DFT results

* OH-functionalized amorphous SiO₂ at 4.1 OH/nm², etch step (*O)2SiCl2 + HCl(g) → (*O)SiCl3 + *OH (HCl breaking the Si-O back bond; once the site has reacted with 1 HCl), at the Si that starts bonded to O at 1.60, O at 1.61, Cl at 2.03 and Cl at 2.04 Å, whose 1.61 Å bond breaks, 1.45 nm² cell: transition-state theory on HSE06-D3(BJ)//r2SCAN+rVV10 with a ωB97M-V cluster correction (remark: r2SCAN+rVV10 missed its lab check on barriers; one patch of a glass that a learned potential made; one site of one small amorphous model; the surface is metastable, as it has a lower form) log₁₀[r(1 Torr, 25 °C)/s⁻¹] for reaction from the gas phase (r per free site) -17.6, log₁₀[r(1 Torr, 250 °C)/s⁻¹] for reaction from the gas phase (r per free site) -9.2, log₁₀[r(1 Torr, 600 °C)/s⁻¹] for reaction from the gas phase (r per free site) -4.6, base-10 logarithm of the first-order rate constant in s⁻¹ for reaction of the adsorbed reactant at 25 °C -14.6, base-10 logarithm of the first-order rate constant in s⁻¹ for reaction of the adsorbed reactant at 250 °C -3.3, base-10 logarithm of the first-order rate constant in s⁻¹ for reaction of the adsorbed reactant at 600 °C 2.6
* Cl-passivated Si(111), reaction GeH4(g) + Cl* → H* + GeH3Cl(g) (exchange with a surface group; the two bonds swap partners) at a surface Si atom, 1.15 nm² cell: transition-state theory on HSE06-D3(BJ)//r2SCAN+rVV10 (remark: not checked against measurements) log10 of the gas-surface reaction rate in s⁻¹ per free site at a reactant gas pressure of 1 Torr and 400 °C -12.6, log10 of the gas-surface reaction rate in s⁻¹ per free site at a reactant gas pressure of 1 Torr and 600 °C -9.1, log10 of the gas-surface reaction rate in s⁻¹ per free site at a reactant gas pressure of 1 Torr and 800 °C -6.8, log10 of the gas-surface reaction rate in s⁻¹ per free site at a reactant gas pressure of 1 Torr and 1000 °C -5.3